First-principles data

Crystal & Symmetry & System & Functional & Formation energy per atom [eV per atom] \\
\hline
Ga$_{3}$PAs$_{2}$ & P3m1, no. 156 & - & DFT (PBE) & -0.36 \\
Mg$_{2}$ScNbO$_{6}$ & P4/mmm, no. 123 & - & SevenNet-l3i5 (machine-learned potential) & -2.37 \\
Al3Ga2N5 & R-3m & - & MACE-MPA-0 (machine-learned potential) & -0.76 \\
W$_{2}$SeS$_{3}$ & - & 2D slab & DFT (LDA) & -0.88 \\